Calculated properties

wurtzite-type Al$_{0.75}$Sc$_{0.25}$N with yttrium substituted on 8.33% of the cation sites, (0001) layer biaxially strained by 0%, one Al$_{32}$Sc$_{12}$Y$_4$N$_{48}$ quasirandom cell, no configurational averaging | DFT-LDA (remark: the same calculation in r2SCAN+rVV10 missed its lab check) | k$_t$^2 21.4 %
amorphous WO3 with 4.1 OH per nm² (a model of tungsten's native oxide), reaction OH* + EtOH → OEt* + H2O (EtOH = ethanol), 1.46 nm² cell, gas at 10 Pa | transition-state theory on rev-vdW-DF2//r2SCAN+rVV10 (remark: this method missed its lab check on sticking probabilities; one patch of a glass that a learned potential made) | Arrhenius activation energy at 250 °C, relative to the adsorbed state 1.30 eV | log10 of the forward rate constant from the adsorbed state (s⁻¹) at 250 °C 0.6 | base-10 logarithm of the reverse rate coefficient in s⁻¹ at 250 °C 9.0 | log10 of the reaction probability per surface collision at 250 °C -9.8